Li substituting for Ta in amorphous Ta4N5, average over sites / DFT-r2SCAN (remark: not checked against measurements; a learned potential made the glass; only 2 sites gave a value; sites were chosen for an easy hop of the host's atom) / binding energy with an adjacent tantalum vacancy, positive when binding is favorable: -0.60 eV
ligand-exchange equilibrium [Sb(OH)4]⁻ + C2H4O2 ⇌ [Sb(C2H3O2)(OH)3]⁻ + H2O in water, ligand, in any protonation state: acetate / ωB97M-V/SMD//B3LYP-D4 with 12 explicit outer waters plus a DLPNO-CCSD(T) correction found without them (remark: not checked against measurements, and ωB97M-V/SMD's mean absolute error on binding constants is 1.8 log units) / logarithm of the equilibrium constant (log_10 K) at 25 °C: 8.4
a-In–Ga–Zn–O with cation ratio In:Ga:Zn = 2:1:1, Ga atom (bonded to 4 O; 3.94 Å from the defect) at an O vacancy holding one H (charge +1; as H on metal; the missing O was bonded to 3 In and 1 Ga; nearest metals In at 2.0 Å, Ga at 2.0 Å, In at 2.7 Å, In at 3.3 Å and Ga at 3.6 Å) / HSE06 on r²SCAN geometries (remark: such values missed their lab check; a learned potential made the glass) / C_Q(⁷¹Ga): 13.2 MHz
clean (111) surface of Ir, reaction AlMe2(OiPr) → AlMe(OiPr)* + Me* (dissociative adsorption), 1.02 nm² supercell / rev-vdW-DF2//r²SCAN+rVV10 (remark: not checked against measurements) / reactant adsorption energy (negative if bound): -2.38 eV / E_rxn (product vs. separated reactants): -2.32 eV / reaction energy at the most stable site found, from separated reactants to product: -2.61 eV
clean (100) surface of TiN, MoO2Cl2 adsorbed on a full inhibitor layer of thiophene (bound by thiophene → C4H3S* + ½ H2; 3.9 per nm²), surface cell area 1.78 nm² / transition-state theory on rev-vdW-DF2//r²SCAN+rVV10 (remark: not checked against measurements; its electronic state is in doubt; with estimated vibrations) / Arrhenius desorption activation energy of the intact molecule at 400 °C: 1.26 eV / log10 k_des (k_des in s⁻¹) for desorption of the intact molecule at 250 °C: 7.0 / log10 k_des (k_des in s⁻¹) for desorption of the intact molecule at 400 °C: 9.7 / log10 k_des (k_des in s⁻¹) for desorption of the intact molecule at 550 °C: 11.4
gas-phase reaction Hf(CH3O)3Cp + Si(NH2)4 → Hf(CH3O)2(NH2)Cp + Si(NH2)3(OCH3), second reactant: a molecular model of an amino group; surface modeled: silicon nitride / ωB97M-V//ωB97X-D3(BJ) (remark: another of the model's groups binds in the highest saddle, which may lie too low) / Eckart transmission coefficient for the highest-energy transition state at 100 °C: 1 / Eckart transmission coefficient for the highest-energy transition state at 200 °C: 1 / Eckart transmission coefficient for the highest-energy transition state at 300 °C: 1 / Eckart transmission coefficient for the highest-energy transition state at 400 °C: 1
polar orthorhombic (Pca21) HfO2 with Sc on 12.5% of the cation sites and compensating vacancies on 3.12% of the O sites, stress-free, one quasi-random Hf28Sc4O62 cell, single domain, axis 1 the long one and 3 along the polarization as counted from fluorite / DFT-r2SCAN (remark: not checked against measurements) / d33: -1.1 pm/V / d31: -2.2 pm/V / d32: -1.5 pm/V / d15: -1.6 pm/V / d24: 7.2 pm/V / thin-film piezoelectric coefficient d33,f along c, substrate-clamped: -2.18 pm/V
Zr–Mo pair (neutral atoms, isolated), lowest-energy spin-unrestricted solution found / scalar-relativistic r²SCAN / expectation value of the total spin-squared operator S² at r = 0.3 Å: 0.00 / expectation value of the total spin-squared operator S² at r = 0.35 Å: 2.01 / expectation value of the total spin-squared operator S² at r = 0.4 Å: 1.00 / expectation value of the total spin-squared operator S² at r = 0.45 Å: 0.67 / expectation value of the total spin-squared operator S² at r = 0.5 Å: 0.64 / expectation value of the total spin-squared operator S² at r = 0.6 Å: 0.00
reaction RuO2(OH)(g) + e⁻ → RuO2⁺(g) + OH⁻(g) + e⁻ / r²SCAN-D4//ωB97X-D3(BJ) (remark: not checked against measurements) / thermodynamic energy threshold E_thr at 0 K: 11.71 eV
H2 adsorbed on Mo(321) precovered with 7.2 C per nm², 1.11 nm² cell / RPBE//rev-vdW-DF2 (remark: the same calculation in rev-vdW-DF2 missed its lab check on clean surfaces; the surface itself rearranges) / adsorption energy ΔE_ads (exothermic negative): -0.25 eV
SiO2 on the polar faces of 4H-SiC, O atom (bonded to 3 Si at 1.75 to 1.78 Å; 1.8 Å from the defect's centre; 4.0 Å into the amorphous SiO2 from the interface at the Si face (0001) of 4H-SiC) at a Si dangling bond (backed by three O) (charge +1; 4.3 Å into the amorphous SiO2 from the interface at the Si face (0001) of 4H-SiC) in a stack / r²SCAN ΔSCF on HSE06 geometries (remark: atoms' shifts narrowly missed their lab check; one small model of the interface) / O 1s chemical shift relative to the same atom in the absence of the defect: 2.83 eV
freestanding (100)-oriented antipolar Pbca HfO2 thin film with a thickness of 3 cation layers, indexed with a = 10.0 Å, b = 5.2 Å, c = 5.0 Å, no adsorbates / r²SCAN+rVV10 (remark: not checked against measurements; it may have no barrier to the lower form; only metastable; the k-mesh can miss a band edge) / electron affinity (EA) from the bulk conduction band minimum, higher-vacuum-level face: 3.17 eV / EA (bulk band edge, lower-vacuum-level surface): 2.92 eV
Pd5CdAs (P4/mmm), at the r2SCAN equilibrium geometry / DFT-HSE06 / a-axis ρ₀λ figure of merit in the constant-mean-free-path approximation: 17.1 ×10⁻¹⁶ Ω m² / ρ₀λ product along c (constant mean free path approximation): 13.9 ×10⁻¹⁶ Ω m² / ρ·λ (constant-MFP model, with ρ taken as 3/Tr σ): 15.9 ×10⁻¹⁶ Ω m²
Ta on W's site beside O on Se's site in free-standing monolayer 2H-WSe2 / r²SCAN+rVV10 (remark: a lower bound, as the guest's own compounds aren't counted; not checked against measurements) / energy of formation of the uncharged defect in tungsten-rich conditions, with tantalum referred to body-centred cubic Ta and oxygen to gaseous O2: -3.59 eV / energy of formation of the uncharged defect in selenium-rich conditions, with tantalum referred to body-centred cubic Ta and oxygen to gaseous O2: -4.40 eV
O vacancy with added 2 H near the interface of amorphous Al2O3 on β-Ga2O3(-201), z = 1.1 Å into amorphous Al2O3, with z = 0 at interface 1 / HISS (remark: one site in one model; a lower structure may be missing; the passivant doesn't stay bonded at the defect; a nearby site is lower; a lower state of another sort isn't counted; includes a wider rearrangement of the stack; its depth differs with its charge; not checked against measurements) / binding energy (positive if bound) relative to 2 free H atoms (Fermi level at the VBM of β-Ga2O3): 10.40 eV
gaseous CHCl3, name: trichloromethane / ωB97M-V without VV10//ωB97X-D3(BJ) / dipole moment: 1.05 D / mean static electronic polarisability: 8.47 Å3